compound; symmetry; case; functional; result; expt.
SrPtIn2; Cmcm; -; r²SCAN; "density 8.66 g/cm³; energy above competing phases -33 meV/atom; cohesive energy 3.86 eV/atom; states at Fermi level 0.41 per eV per atom"; -
Er2SiBr2; P-3m1; -; HSE06+D3; "density 6.49 g/cm³; energy above competing phases -5 meV/atom"; -
CrB-type calcium monosilicide; Cmcm; -; r²SCAN; "density 2.39 g/cm³; energy above competing phases -62 meV/atom; cohesive energy 3.98 eV/atom; states at Fermi level 0.37 per eV per atom"; density = 2.39 g/cm³ (orthorhombic, 298 K)
Sr3AlO4F; I4/mcm; -; r²SCAN; "density 4.86 g/cm³; energy above competing phases -20 meV/atom; cohesive energy 5.71 eV/atom"; -
CuIn2PS2; I-4m2; -; rev-vdW-DF2; "density 4.68 g/cm³; energy above competing phases 15 meV/atom"; -
La2ZnNiO6; P2_1/c; spin polarization neglected; r²SCAN+U; density 7.18 g/cm³; -
Hg3ZnS4; I-42m; -; r²SCAN+rVV10; "density 6.93 g/cm³; energy above competing phases 37 meV/atom; cohesive energy 2.41 eV/atom"; -
YB2C2; P4/mbm; -; optB86b-vdW; "density 4.41 g/cm³; energy above competing phases -32 meV/atom; states at Fermi level 0.18 per eV per atom"; -
Sr4Ga2O7; P2_1/c; -; r²SCAN; "density 4.99 g/cm³; energy above competing phases 0 meV/atom; cohesive energy 5.23 eV/atom"; -
Pt5Ag; P-3m1; -; r²SCAN; "density 19.29 g/cm³; energy above competing phases 20 meV/atom; cohesive energy 5.22 eV/atom; states at Fermi level 1.31 per eV per atom"; -
AgZnGaS3; Cm; -; r²SCAN; "density 4.49 g/cm³; energy above competing phases 22 meV/atom; cohesive energy 3.39 eV/atom"; -
La4S3; I-43d; -; r²SCAN; "density 6.28 g/cm³; energy above competing phases 193 meV/atom; cohesive energy 5.40 eV/atom; states at Fermi level 0.24 per eV per atom"; -
Ho4C2As; Cmcm; -; r²SCAN; "density 9.09 g/cm³; energy above competing phases -13 meV/atom; states at Fermi level 0.17 per eV per atom"; -
RbYMnWO6; P2_1; -; r²SCAN+U; "density 5.97 g/cm³; energy above competing phases 27 meV/atom"; -
spinel tin nitride; Fd-3m; -; r²SCAN+rVV10; "density 7.47 g/cm³; energy above competing phases 8 meV/atom; cohesive energy 4.24 eV/atom"; density = 7.42 g/cm³ (γ, spinel)
KInTe2; I4/mcm; -; r²SCAN+rVV10; "density 4.98 g/cm³; energy above competing phases -91 meV/atom; cohesive energy 3.01 eV/atom"; -
SrAg2Bi2; P4/nmm; -; PBEsol; "density 8.73 g/cm³; energy above competing phases 36 meV/atom; states at Fermi level 0.28 per eV per atom"; -
Sc2SiSe; Cmcm; -; r²SCAN+rVV10; "density 4.30 g/cm³; energy above competing phases 0 meV/atom; cohesive energy 5.39 eV/atom; states at Fermi level 0.44 per eV per atom"; -
Zr3SiN; Cmcm; -; r²SCAN; "density 6.31 g/cm³; energy above competing phases -25 meV/atom; cohesive energy 6.61 eV/atom; states at Fermi level 0.43 per eV per atom"; -
HfZn2Ga; P4/mmm; -; r²SCAN+rVV10; "density 9.96 g/cm³; energy above competing phases -23 meV/atom; cohesive energy 3.67 eV/atom; states at Fermi level 0.26 per eV per atom"; -
Cu3Zr3Te8; R-3m; -; r²SCAN; "density 6.27 g/cm³; energy above competing phases 102 meV/atom; cohesive energy 3.99 eV/atom; states at Fermi level 0.35 per eV per atom"; -
Cs3AuSn4; Pmmn; -; r²SCAN; "density 5.07 g/cm³; energy above competing phases -44 meV/atom; cohesive energy 2.74 eV/atom"; -
YAlC; Cmcm; -; r²SCAN; "density 3.95 g/cm³; energy above competing phases 187 meV/atom; cohesive energy 5.44 eV/atom; states at Fermi level 0.19 per eV per atom"; -
CsAsTe2; P2_1/c; -; r²SCAN+rVV10; "density 5.03 g/cm³; energy above competing phases 32 meV/atom; cohesive energy 2.77 eV/atom"; -